Q: What does PBEsol ΔSCF on r2SCAN+rVV10 geometries give for a Xe atom (no bond to the surface) of reacted XeF2 (split into Xe (with no bond to the surface) and 2 × F (on Si)) on Si(100)(2×1) with 0.5 ML OH and 0.5 ML H paired on each dimer, with OH confined to one side of the row (θ = 0.85 nm⁻²) (remark: not checked against measurements; other products may be lower)?
A: The ΔBE(Xe 3d5/2) vs. gas-phase XeF2 (reference Xe bonded to 2 F) is -4.65 eV.